First-principles data

According to r2SCAN, orthorhombic In<sub>3</sub>N<sub>8</sub>Sc<sub>5</sub> (space group Immm) has an energy of formation of -1.30 eV/atom.
At the r2SCAN level, EuGe2-type BaSi<sub>2</sub> (+1.5% biaxial strain in the (10-10) plane, other dimensions held) shows a density of states within about 0.2 eV of the Fermi level of 0.264 states/eV per atom, a mean Fermi velocity of 5.554 10⁵ m/s, an energy relative to the unstrained cell of 4.133 meV/atom and a mean in-plane stress, positive in tension of 1.775 GPa.
According to rVV10, tetragonal LaSiZn (space group I4<sub>1</sub>md) has a volume of 22.9 Å³/atom.
According to PBEsol, rhombohedral O<sub>6</sub>ScY<sub>3</sub> (space group R-3) (-1% uniaxial strain along [11-20]) (remark: without LO-TO splitting) has a top optical phonon of 633 cm-1.